Computed values

| Formula | System | Functional | Remark | Log10 of the equilibrium fractional coverage by the intact molecule, ignoring reactions (250 °C) |
|---|---|---|---|---|
| (101) surface of α-cristobalite SiO$_2$ at a coverage of 4.9 OCH$_3$ nm⁻² | (dimethylamino)trimethylsilane adsorbed, 1.63 nm² cell, gas at 10 Pa | transition-state theory on HSE06-D3(BJ)//r2SCAN+rVV10 | not checked against measurements; a lower, reacted state exists | -9.6 |